Simulation summary

formula & system & functional & remark & result \\
\hline
decomposition of surface-bound CH$_3$OH to surface-bound CH$_2$OH and hydrogen adatom on Ru(10-15) & - & harmonic transition-state theory on r²SCAN+rVV10//rev-vdW-DF2 & the same calculation in rev-vdW-DF2 missed its lab check on barriers & lg(k$_{fwd}$/s⁻¹) at 200 °C 9.3; lg(k$_{fwd}$/s⁻¹) at 300 °C 9.7; lg(k$_{fwd}$/s⁻¹) at 400 °C 10.0; log10 k$_b$ (s⁻¹ per site, unit coverages) at 300 °C 4.8; log10 γ at 300 °C, γ = reaction probability per gas-surface collision 0.0 \\
decomposition of surface-bound MoO(C$_6$H$_6$) to surface-bound Mo(C$_6$H$_6$) and oxygen adatom on Mo(111) & - & harmonic transition-state theory on optB88-vdW//rev-vdW-DF2 & the same calculation in rev-vdW-DF2 missed its lab check on barriers & lg(k$_{fwd}$/s⁻¹) at 200 °C 5.7; lg(k$_{fwd}$/s⁻¹) at 300 °C 7.0; lg(k$_{fwd}$/s⁻¹) at 400 °C 7.9; log10 k$_b$ (s⁻¹ per site, unit coverages) at 300 °C 6.3 \\
decomposition of surface-bound CH$_3$CH$_2$CH$_2$C to surface-bound CH$_3$CH$_2$CHC and hydrogen adatom on Ir(211) & - & harmonic transition-state theory on r²SCAN+rVV10//rev-vdW-DF2 & the same calculation in rev-vdW-DF2 missed its lab check on barriers & lg(k$_{fwd}$/s⁻¹) at 200 °C 9.9; lg(k$_{fwd}$/s⁻¹) at 300 °C 10.5; lg(k$_{fwd}$/s⁻¹) at 400 °C 10.9; log10 k$_b$ (s⁻¹ per site, unit coverages) at 300 °C 5.6 \\
HCOOH* dissociation to CHOH* + O* on Cl/Rh(111) with 6.0 Cl atoms/nm² & slab area 1.01 × 10⁻¹⁴ cm² per cell & harmonic transition-state theory on optB88-vdW//rev-vdW-DF2 & the same calculation in rev-vdW-DF2 missed its lab check on clean surfaces' barriers & lg(k$_{fwd}$/s⁻¹) at 200 °C -4.2; lg(k$_{fwd}$/s⁻¹) at 300 °C -1.4; lg(k$_{fwd}$/s⁻¹) at 400 °C 0.6; log10 k$_b$ (s⁻¹ per site, unit coverages) at 300 °C 5.8; base-10 logarithm of the reaction probability per incident gas molecule at 300 °C, if not blocked by the layer -11.7 \\